{"formula": "amorphous Ga2O3", "case": "Ga atom (bonded to 5 O; 3.22 Å from the defect) at interstitial H (charge -1; as H on metal; nearest metals Ga at 1.5 Å, Ga at 2.2 Å, Ga at 2.7 Å, Ga at 2.8 Å and Ga at 2.9 Å)", "xc": "HSE06 on r2SCAN geometries", "remark": "such values missed their lab check; a learned potential made the glass; usually not the lowest form at this charge", "⁷¹Ga NMR quadrupolar coupling parameter C_Q [MHz]": -13.8}